Computed values

Formula & Space group & System & Theory & Remark & Result \\
\hline
isolated Cl⁰–W⁰ atom pair & - & lowest electronic state found, head-on collision, vs. center-of-mass energy & scalar-relativistic PBE0 & not checked against measurements; lacks spin-orbit coupling, which matters here & turning-point distance for a collision energy of 1 eV 1.732 Å; turning-point distance for a collision energy of 3 eV 1.668 Å; turning-point distance for a collision energy of 10 eV 1.524 Å; turning-point distance for a collision energy of 30 eV 1.324 Å; turning-point distance for a collision energy of 100 eV 1.062 Å \\
initially bare AlN(10$\bar{1}$0), after replacing 2.2 N per nm² by 3 F each & - & periodic surface cell, 0.93 nm² in area & HSE06//r2SCAN+rVV10 & - & ΔV$_{vac}$ relative to the unmodified surface, referenced to the bulk-like potential in the slab interior 2.56 eV \\
LuAu2In & Fm-3m & r2SCAN structure & GGA-PBEsol & - & average Fermi velocity 9.81 ×10⁵ m/s \\
amorphous phase of InGaZnO$_4$ (270 K/ps quench) & - & Ga atom (bonded to 4 O at 1.79 to 1.90 Å), defect-free quenched configuration #8 & r2SCAN with semicore states & such values missed their lab check; a learned potential made the glass; the sign means little, as η is near 1 & gallium-71 quadrupolar coupling C_Q 16.2 MHz \\
dissociation of adsorbed CH$_3$NC(CH$_2$)NCH$_3$ into adsorbed CH$_3$NC(CH$_2$)NCH$_2$ and H on Ru(10$\bar{1}$1) & - & - & rev-vdW-DF2 & not checked against measurements & surface reaction energy ΔE, each adsorbate in its own cell -0.21 eV \\
bixbyite diindium trioxide & - & O$_{\mathrm{i}}$–Si$_{\mathrm{In}}$ complex, charge 0, spin 1/2, on the In site with 6 O at a mean 2.19 Å, about C1 symmetry, nucleus: In with 6 O at 2.09 to 2.29 Å, 2.25 Å from the atom with the most spin & PBEsol on HSE06 geometries & this charge is never the stable one & NQCC of ¹¹⁵In -158 MHz; local spin population from Voronoi analysis -0.005 electrons \\
Cl interstitial in amorphous In-Zn-O (In:Zn = 5:1) & - & relative to ½Cl$_2$ with E$_F$ at the conduction band minimum, for a site whose q = -1 configuration is chloride, Cl bridging two In atoms at 2.45 and 2.56 Å & HSE & a learned potential made the glass; not checked against measurements; one site in one model & E^f (q = -1) -0.27 eV \\
oxygen-vacancy–fluorine complex near the interface of an amorphous Al$_2$O$_3$ film on amorphous InGaZnO$_4$ & - & 0.7 Å into the a-InGaZnO$_4$ from interface 2 & r²SCAN & one site in one model; a lower structure may be missing; not checked against measurements & energy required to remove the F atom to a free atom, with the Fermi level at the VBM of amorphous InGaZnO$_4$ 4.47 eV; dissociation energy for release of a free F atom, E$_F$ at midgap of a-InGaZnO$_4$ 5.22 eV; E$_b$(F) at E$_F$ = E$_C$ of a-InGaZnO$_4$ (vs. free F atom, E$_b$ > 0 means bound) 5.98 eV \\
wurtzite AlN with In on 33.3% of the cation sites & - & (0001) film at -2% biaxial strain, one quasi-random Al32In16N48 cell, lowest unconstrained path found for polarization reversal in 48 formula units & r2SCAN+rVV10 & - & volume per cation at the transition state 23.75 Å3; saddle-point c/a ratio 1.711; computed energy band gap (at the transition state) 2.2 eV \\
gas-phase dissociative electron attachment e⁻ + GaMe2(NCO) → GaMe2⁻ + NCO & - & - & CCSD(T)//ωB97X-D3(BJ) & not checked against measurements & 0 K thermochemical threshold energy 3.73 eV \\
Hf$_{0.5}$Zr$_{0.5}$O$_2$:Ga,F (Pbcn, Ga cation fraction 6.25%, F anion fraction 3.12%) & - & fully relaxed, single Hf$_{15}$Zr$_{15}$Ga$_2$O$_{62}$F$_2$ SQS & r²SCAN & not checked against measurements & relative energy with respect to the ferroelectric Pca2_1 phase 34.4 meV per formula unit \\
gas-phase reaction Ni(Me-amd)2 → Ni(Me-amd)(CH3) + CH3NCNCH3 & - & Me-amd: N,N'-dimethylacetamidinate & CCSD(T)//PBE0-D3(BJ) & the same calculation in ωB97M-V missed its lab check on main-group barriers; the saddle lies below the separated products; a bond opens before this saddle, over an unknown barrier; the products need a change of spin & ΔH‡(298 K), single step 209.6 kJ/mol \\
dissociation of adsorbed SiCl$_3$N(CH$_3$)$_2$ into SiCl$_2$N(CH$_3$)$_2$* and Cl* on Si-terminated CoSi$_2$(111) & - & - & harmonic transition-state theory on optB88-vdW//rev-vdW-DF2 & the same calculation in rev-vdW-DF2 missed its lab check on barriers & decadic logarithm of the forward rate coefficient in s⁻¹ at 200 °C 1.5; decadic logarithm of the forward rate coefficient in s⁻¹ at 300 °C 3.3; decadic logarithm of the forward rate coefficient in s⁻¹ at 400 °C 4.5; log10 of the site-normalized backward rate constant in s⁻¹ at unit coverages, 300 °C -3.2; log10 of the reactive uptake coefficient per gas-surface collision at T = 300 °C -8.0 \\
splitting of adsorbed SiH$_2$I into adsorbed SiH$_2$ and one iodine adatom on the silicon-terminated (210) face of TiSi (axis lengths b < c < a) & - & - & rev-vdW-DF2 & this method missed its lab check; the saddle has no imaginary mode on a rigid slab & transition-state energy relative to the adsorbed reactant 0.08 eV \\
a free-standing (112) film of 8 cation layers cut from tetragonal (P42/nmc) ZrO2 & - & indexed on a 3.6 × 3.6 × 5.2 Å cell, with 3 H2O taken up on each face per 37 Å² cell & r2SCAN on r2SCAN+rVV10 geometries & not checked against measurements & parent bulk phase energy with the monoclinic (P21/c) bulk set to zero 79.8 meV per cation \\
aqueous cleavage of the Si-N bond of SiF-NH at a corner of the cage Si4(NH)6, whose other corners bear H (a cluster model of silicon nitride) by acid hydrolysis with H3O⁺ & - & associative attack at 1 molar etchant, with 3 more water molecules included explicitly & ωB97M-V/C-PCM//B3LYP-D4 & this method missed its lab check; ωB97M-V's Si-N barriers are far below those from measured etch rates & overall free-energy barrier ΔG‡ (25 °C, largest climb from the reactants or any earlier minimum) 10.8 kJ/mol; common logarithm of the transition-state theory (TST) rate per bond per second in 1 molar etchant at 25 °C 10.9 \\